First-principles data

monoclinic VHfTe<sub>4</sub> [P2/m, no. 10] / PET-OMat-S (machine-learned potential) (remark: doubtful: it includes the strain energy of another functional's geometry) / formation energy from the elements: -0.55 eV atom⁻¹